PBEsol gives a neutral vacancy on the Bi sublattice in Bi2Ti6As (P31m, No. 157) (27-atom simulation cell, with respect to the elemental phases) a formation energy E_f of 2.9 eV. r²SCAN+rVV10 gives neutral antisite W on the Mo sublattice (site 2 of 2) in Mo2WNbSe8 (Cm, No. 8) (24-atom simulation cell, with respect to the elemental phases) a formation energy E_f of 0.4 eV. HSE06 gives a neutral Ag-on-Au antisite (next to 4 Ag and 8 Au) in Au4Ag (I4/mmm) (25-atom cell, Ag-rich) (remark: doubtful: it includes the strain energy of another functional's geometry) a formation energy E_f of -0.1 eV. r²SCAN-L predicts that neutral antisite Pb on the Sn sublattice (site 3 of 3) in Sn3Pb4S5Se2 (Cm, No. 8) (42-atom simulation cell, with respect to the elemental phases) (remark: doubtful: it includes the strain energy of another functional's geometry) has a formation energy E_f of -0.5 eV. BEEF-vdW gives neutral antisite Mg on the Be sublattice (site 1 of 2) in CdBeMg2S4 (R3m, No. 160) (64-atom simulation cell, with respect to the elemental phases) (remark: doubtful: it includes the strain energy of another functional's geometry) a formation energy E_f of -1.4 eV. LDA predicts that neutral antisite Ca on the Sn sublattice in SnInLaCa (F-43m, No. 216) (32-atom simulation cell, with respect to the elemental phases) (remark: doubtful: it includes the strain energy of another functional's geometry) has a formation energy E_f of 0.4 eV. r2SCAN gives a neutral vacancy on the Ge sublattice in SnGeSi2O8 (P2/m, No. 10) (48-atom simulation cell, with respect to the elemental phases) a formation energy E_f of 12.1 eV. PBEsol predicts that neutral antisite Pt on the Rh sublattice (site 2 of 3) in PtRh6Mn (Pmmm, No. 47) (32-atom simulation cell, with respect to the elemental phases) has a formation energy E_f of -0.1 eV.